{"compound": "Ag2CuAl(100) surface", "space_group": "No. 119", "system": "5.7 Å film", "method": "EAM (force field)", "surface energy per unit area [J m⁻²]": 1.1}
{"compound": "Ga4As3N", "space_group": "No. 215", "method": "DFT-r2SCAN", "mean atomic volume [Å^3/atom]": 19}
{"compound": "Al2PAs(110) surface", "space_group": "No. 31", "system": "13.6 Å film", "method": "DFT-r2SCAN", "CBM depth below vacuum [eV]": 3.8}
{"compound": "HfTi3O8", "space_group": "No. 6", "system": "neutral O vacancy defect (site 2 of 8), 24-atom cell", "method": "DFT-r2SCAN", "calculated maximum bandgap in the neighbourhood of the Fermi energy [eV]": 2.715, "calculated gap between the highest occupied and lowest unoccupied levels [eV]": 0.344}
{"compound": "Ga3Te2Se", "space_group": "No. 12", "system": "atomically thin sheet, 2 layers", "method": "DFT (LDA)", "CBM depth below vacuum [eV]": 3.9}
{"compound": "vanadium dioxide(R)", "system": "(100) facet, 4.6 Å film", "method": "DFT-PBE", "surface energy per unit area [J m⁻²]": 0.6}
{"compound": "Ge3Si3N8", "space_group": "No. 146", "system": "C substituting for N (next to 3 Si), 1 in 16", "method": "DFT-PBE", "M_tot per cell [μ_B]": 1, "largest local magnetic moment (spin contribution) [μ_B]": 0.788}
{"compound": "Hf3Ge2", "space_group": "P4/mbm", "system": "(100) surface, 14.2 Å film", "method": "DFT-PBEsol", "nearest-neighbor distance averaged over all atoms [Å]": 2.681, "vertical distance between the film's topmost and bottommost nuclei [Å]": 12.74, "shortest interatomic distance d_min [Å]": 2.594}
{"compound": "Ti3O", "space_group": "No. 163", "system": "Cl substituting for O (site 1 of 2), 1 in 12", "method": "DFT-r2SCAN", "remark": "doubtful", "substitution energy E_sub [eV]": 5.4}
{"compound": "Ge2HfSiN4O2", "space_group": "P1", "method": "DFT-HSE06", "calculated VBM–CBM gap [eV]": 4.6}
{"compound": "SnSe2", "space_group": "Fd-3m", "method": "DFT-PBE", "bulk modulus B0 [GPa]": 30}
{"compound": "Ga2Al2SnO8", "space_group": "No. 12", "system": "neutral Al vacancy defect, 39-atom cell, from the pure elements", "method": "r²SCAN+D3(BJ)-ATM", "formation enthalpy [eV]": 13.2}